Formula & System & Theory & Remark & Result \\
\hline
wurtzite Al0.67Sc0.33N with La on 2.08% of the cation sites & stress-free, one quasi-random Al31Sc16LaN48 cell, single domain & r2SCAN & not checked against measurements & piezoelectric constant e33 2.47 C/m²; piezoelectric constant e31 -0.66 C/m²; piezoelectric constant e15 -0.30 C/m²; piezoelectric constant e31,f of a clamped film -2.17 C/m² \\
silanol-terminated alpha-cristobalite SiO2 (101) surface (4.9 single OH/nm²) after a HF uptake of 2.5 molecules/nm² & reaction HF(g) → HF(surface, split or whole), surface unit cell of 1.63 nm² & HSE06//r2SCAN+rVV10 & not checked against measurements & mean reaction energy (from zero up to this coverage) -0.96 eV; mean reaction energy (from 1.2 per nm² up to this coverage) -0.96 eV \\
amorphous Si3N4 with surface densities of 4.3 NH2 and 4.3 NH per nm² & reaction Ru(chd)(CO)3 → Ru(chd)(CO)2* + CO (Ru(chd)(CO)3 = tricarbonyl(1,3-cyclohexadiene)ruthenium), cell footprint 1.16 nm², gas pressure set to 10 Pa & transition-state theory on optB88-vdW//r2SCAN+rVV10 & r2SCAN+rVV10 missed its lab check on sticking probabilities; its edge-sharing tetrahedra may be unusually reactive; one patch of a glass that a learned potential made; the slab has a lower form & Arrhenius activation energy of the reaction from the adsorbed state (250 °C) 1.53 eV; log10 of the rate constant of the reaction from the adsorbed state in s⁻¹ (250 °C) -1.6; log10 of the reverse rate constant in s⁻¹ (250 °C) 6.4; log10 of the reaction probability per collision (250 °C) -11.5 \\
process HOCl + SiH2(SiH3)2 → HCl + SiH2(SiH3)(OSiH3) in the aqueous phase & undissociated species, c = 1 mol/L, pure H2O as implicit solvent only & PBE0-D3(BJ)/SMD//B3LYP-D4 & checked against only a few measurements & Gibbs energy of reaction at 25 °C -379.7 kJ/mol \\
low-density amorphous InGaZnO4 (5.24 g/cm³) & O atom (bonded to 1 In and 2 Zn; 3.07 Å from the defect) at an O vacancy holding one H (charge +1; as H on metal; the missing O was bonded to 2 Ga and 1 Zn; nearest metals Ga at 1.8 Å, Zn at 2.0 Å, Ga at 2.7 Å, Zn at 3.1 Å and Zn at 3.6 Å) & LAK on r2SCAN geometries & such values missed their lab check; a learned potential made the glass & quadrupole coupling C_Q of ¹⁷O 3.44 MHz \\
initially bare cubic TaN(100), after adsorbing 10.4 Cl per nm² & removal of one surface atom as TaCl5(g), 0.77 nm² cell & rev-vdW-DF2//r2SCAN+rVV10 & not checked against measurements; a rebuilt layer, which a real surface needn't reach; an upper bound; r2SCAN+rVV10's magnetism here may be an artefact; the slab may be too thin; the starting surface has a lower form & removal energy (at the easiest site found, with any ligands taken from the surface) 3.29 eV \\
amorphous HfO2 with 6.7 OH per nm² & reaction O-H* + MoO2Cl2 → O-MoO2Cl* + HCl at a full inhibitor layer of butanethiol (bound by BuSH + OH* → C4H9S* + H2O; 3.3 per nm²), less one molecule per cell,, 1.19 nm² cell, gas at 10 Pa & transition-state theory on optB88-vdW//r2SCAN+rVV10 & not checked against measurements; one patch of a glass that a learned potential made; with estimated vibrations & log10 of the net rate per site in s⁻¹, ignoring competing reactions (250 °C) 4.1; log10 of the net rate per site in s⁻¹, ignoring competing reactions (400 °C) 3.4; log10 of the net rate per site in s⁻¹, ignoring competing reactions (550 °C) 2.6 \\
bare α-Al2O3(0001) & etch step (*Br)2(*O)3AlBr → the surface without it + AlBr3(g) (AlBr3 leaving; once the site has reacted with 3 HBr), 1.37 nm² cell & rev-vdW-DF2//r2SCAN+rVV10 & not checked against measurements; the products lie above the transition state; the saddle covers only part of the step & activation barrier 2.26 eV \\